First-principles data

PET-MAD-S 1.6 (machine-learned potential) run on trigonal zirconium ditelluride (space group P-3m1), iodine substituting for tellurium, -0.75% (0001) epitaxial strain, dopant fraction 1/18 (remark: doubtful: it includes the strain energy of another functional's geometry) finished: substitutional energy = -0.45 eV
LAK run on orthorhombic Sn2S3Se (space group Ima2), antimony substituting for tin (next to 5 S and 1 Se), 1 of 8 replaced (remark: doubtful: it includes the strain energy of another functional's geometry) finished: substitutional energy = 1.21 eV
MACE-MPA-0+D3(BJ) (machine-learned potential) run on InGaTe2 (space group P-6m2), Pb substituting for In, 1 in 8 finished: substitutional energy = 0.65 eV
GGA-PBEsol run on orthorhombic AlGaPAs (space group Pmm2), zinc substituting for aluminum, 1 of 8 replaced finished: substitutional energy = 1.13 eV